Chevrel-phase Mo3Te4 was studied in HSE06, where its calculated largest E_g near the Fermi energy equals 0.966 eV. When it is measured, the band gap is 0 eV (hR15, a metal, no gap).
Within r²SCAN+D4+SOC, monoclinic Au6Ag2Zn3 (001) (space group C2/m) (10.3 Å slab) is found to have a D(E) averaged from about 0.2 eV below to about 0.2 eV above E_F of 0.273 states/eV per atom.
Hf-site Bi (site 1 of 2) in hexagonal ordered Hf0.75Zr0.25N (space group P6_3/mmc) (Bi doping level: 16.7%) was studied in r2SCAN, where its average of the 6 shortest interatomic distances from the doping site equals 2.962 Å and its ΔV_atom/V_atom equals 10.30 %.
tetragonal CrMn2Ni (110) (space group P4/mmm) (6.1 Å slab) was studied in PBEsol (remark: doubtful), where its mean distance to the closest neighbouring atom equals 2.410 Å, its separation of the film's two opposite outermost atomic planes equals 4.203 Å and its smallest interatomic separation equals 2.370 Å.
monoclinic CaAuGa (001) (space group C2/m) (10.7 Å slab) was studied in SCAN+rVV10, where its D(E) averaged from about 0.2 eV below to about 0.2 eV above E_F equals 0.377 states/eV per atom.
A neutral Cu self-interstitial in monoclinic ScCu4Ga3O8 (space group P2/m) (32-atom cell, chemical potentials of the pure elements) was studied in AM05 (remark: doubtful: it includes the strain energy of another functional's geometry), where its defect formation energy equals 3.41 eV.
A neutral Ti-on-V antisite in Ti2V3Fe (space group R-3m) (24-atom cell, from the pure elements) was studied in HSE06 (remark: doubtful: it includes the strain energy of another functional's geometry), where its defect formation energy equals 0.53 eV.
tetragonal YRe4Si2 (001) (space group P4_2/mnm) (6.2 Å slab) was studied in HSE12s, where its calculated band gap equals 0.00 eV.
rhombohedral NiTeS2 (space group R-3m) was studied in MACE-MPA-0 (machine-learned potential), where its lowest zone-centre optic mode frequency (negative when imaginary) equals 37.24 cm^-1.
Co-site Ir in tetragonal Y2Ru3CoSi4 (space group P-4m2) (1 out of 4) was studied in r2SCAN, where its D(E) averaged from about 0.4 eV below to about 0.4 eV above E_F equals 0.441 states/eV per atom.
La-site Sr (site 3 of 4) in monoclinic LaP2 (space group Cc) (1 out of 8) was studied in vdW-DF2, where its calculated largest E_g near the Fermi energy equals 0.608 eV and its calculated occupied-unoccupied gap equals 0.000 eV.
Within r2SCAN, monoclinic ordered In0.2Ga0.4Al0.4Sb (010) (space group Cm) (6.6 Å slab) is found to have a calculated minimum vertical band gap of 0.610 eV.